simple cubic Se (space group Pm-3m); r²SCAN; density of states within about 0.2 eV of the Fermi level: 0.468 states/eV per atom; mean Fermi velocity: 16.63 10⁵ m/s
Sr2HfRuO6 (space group I4/m); r²SCAN; density of states within about 0.2 eV of the Fermi level: 0.265 states/eV per atom; spin polarisation near the Fermi level: -100 %; largest spin moment on one atom: 1.448 μB